Computed values

When CO2 (Pbcn) is calculated with SevenNet-l3i5+D3(BJ) (machine-learned potential), the relative energy vs. the Pa-3 polymorph is 4.79 meV/atom.